Calculated properties

GGA-PBEsol predicts that LiZnN (lithium zinc nitride) (F-43m) (remark: without LO-TO splitting) has a highest zone-center phonon of 483 cm⁻¹.

SOGGA gives CsKPdGe2 (P-6m2) (-1% biaxial strain in the (10-10) plane) (remark: without LO-TO splitting) a highest zone-center phonon of 411 cm⁻¹.